Simulation summary

Q: What does r2SCAN+rVV10 give for germanium (100) surface, initially bare with p(2×2) buckled dimers, with 6.3 × 10¹⁴ I atoms/cm² adsorbed (A = 1.28 nm² per surface cell) (remark: from a provisional projection)?
A: The mean ICOHP per I-Ge bond, added I with 1 Ge neighbors is -5.21 eV and the ICOBI bond index of the I–Ge bonds, averaged over added I with Ge coordination number 1 is 0.97.